Calculated properties

ordered Hg0.5Zn0.5S (R-3m, #166) (lattice parameters set to CdZnS2 values) was studied in PBE, where its mean distance to the closest neighbouring atom equals 2.604 Å and its ⟨dNN⟩ (Hg site, 6-fold coordination) equals 2.760 Å.
PdNi3In2 (P-6m2, #187) ((0001) plane strained biaxially by -1.5%) was studied in PBEsol, where its density of states N(E) averaged over approximately EF ± 0.2 eV equals 0.829 states/eV per atom, its E_strain equals 6.857 meV per atom and its average of the two in-plane principal stresses (tension taken as positive) equals -4.641 GPa.
Within LAK, Zn3GeO4 (R3m, #160) is found to have a calculated bandgap energy of 1.0 eV.
Within SevenNet-l3i5+D3(BJ) (machine-learned potential), HfSn2SiO8 (Cmm2, #35) (-2.25% strain applied along the [010] axis) is found to have an atomic volume of 11 A^3/atom.
NaBiTi2O6 (P4mm, #99) was studied in PW91 (remark: doubtful), where its hole effective mass (harmonic mean over directions) equals 1.544 m_0.
Within GLLB-SC, ordered W0.5Mo0.5Te2 (P-6m2, #187) is found to have a calculated bandgap energy of 1.1 eV.
ordered Ge2.5Si0.5N4 (R-3m, #166) ((11-20) biaxial strain, ε∥ = +2.25%, ε⊥ = 0) was studied in PET-MAD-S 1.6+D3(BJ) (machine-learned potential), where its E_strain equals 18.18 meV per atom and its average of the two in-plane principal stresses (tension taken as positive) equals 12.90 GPa.
ordered In1.5Al0.5O3 (R3, #146) ((10-10) plane strained biaxially by +2%) was studied in LDA, where its average of the two in-plane principal stresses (tension taken as positive) equals 5.655 GPa.
Ru3Si (Fm-3m, #225) (lattice parameters set to Fe3Si values) was studied in vdW-DF2, where its density of states N(E) averaged over approximately EF ± 0.2 eV equals 1.242 states/eV per atom and its ⟨vF⟩ equals 2.515 10⁵ m/s.
CaPdF4 (I4/mcm, #140) was studied in CHGNet 0.3.0 (machine-learned potential), where its atomic volume equals 14 A^3/atom.
Within PBE, Fe6PtNi5 (P4/mmm) (-1.6% uniaxial strain along [110]) is found to have an average strain perpendicular to the loading direction of 0.632 %.
K2CoC2O6 (Fdd2, #43) was studied in r2SCAN, where its maximum local spin moment equals 2.660 μ_B.
Within LDA, PAsO4 (Pnma, #62) ((100) plane strained biaxially by -2%) is found to have a hole effective mass (harmonic mean over directions) of 2.225 m_0, an E_strain of 4.745 meV per atom and an average of the two in-plane principal stresses (tension taken as positive) of -3.328 GPa.
BaSrCr2O6 (Fm-3m) (+2% biaxial strain in the (001) plane) was studied in vdW-DF2, where its density of states N(E) averaged over approximately EF ± 0.2 eV equals 0.751 states/eV per atom and its maximum local spin moment equals 1.698 μ_B.
Sr2MnBiO6 (Fm-3m, #225) was studied in PET-OMat-S (machine-learned potential), where its lowest optical phonon frequency at Γ (imaginary shown as negative) equals -161.9 cm-1.
Within MACE-MPA-0+D3(BJ) (machine-learned potential), ordered Sn0.5Si0.5O2 (Cmmm, #65) (pressurized to 2 GPa) is found to have an atomic volume of 10 A^3/atom.
In experiments on AlAs (F-43m), the shear modulus is 42.4 GPa and the Young's modulus is 116 GPa. In experiments on AlAs (sphalerite, F-43m), the microindentation hardness is 5 GPa (50 g load). In experiments on AlAs (zincblende, F-43m), the Poisson's ratio is 0.3. WZ AlAs was studied in PBE+D3(BJ), where its G_Hill equals 39.67 GPa, its polycrystalline Young's modulus (Hill) equals 100.6 GPa, its total-energy difference E − E_Pa-3 equals -117.3 meV per atom, its Voigt-Reuss-Hill Poisson ratio ν_VRH equals 0.268 and its empirically predicted hardness HV equals 5.990 GPa.
Within SevenNet-l3i5 (machine-learned potential), Ta5WN6 (P-31m, #162) is found to have an atomic volume of 11 A^3/atom.
Ti3MoS7Se (P3m1, #156) was studied in GFN1-xTB (tight binding) (remark: doubtful: it relaxed to a cell whose proportions differ from the given one's by over 8%), where its density of states N(E) averaged over approximately EF ± 0.4 eV equals 0.587 states/eV per atom.
Ni3Ga4 (C2/m, #12) (+4.5% [010]/[100] shear strain) was studied in LDA, where its density of states N(E) averaged over approximately EF ± 0.2 eV equals 0.458 states/eV per atom.
Within r2SCAN+rVV10, ordered Cd0.5Hg0.5Te (P4/mmm, #123) is found to have a density of states N(E) averaged over approximately EF ± 0.2 eV of 0.445 states/eV per atom, a ⟨vF⟩ of 6.523 10⁵ m/s, a G_Hill of 23.04 GPa, a polycrystalline Young's modulus (Hill) of 60.96 GPa, a C11 of 89.50 GPa and a C12 of 47.83 GPa.
Within PET-OMAD-S (machine-learned potential), Hf4ZnSi (I422) (-1% uniaxial strain along [110]) is found to have an E_strain of 0.747 meV per atom and a uniaxial stress (tension positive) of -1.340 GPa.
HfZrSO (P3m1, #156) was studied in SevenNet-0 (machine-learned potential) (remark: without LO-TO splitting), where its highest phonon wavenumber at q = 0 (without LO–TO splitting) equals 326 cm-1.
Within PBE, BiI (Fm-3m) is found to have a density of states N(E) averaged over approximately EF ± 0.2 eV of 0.850 states/eV per atom and a ⟨vF⟩ of 10.13 10⁵ m/s.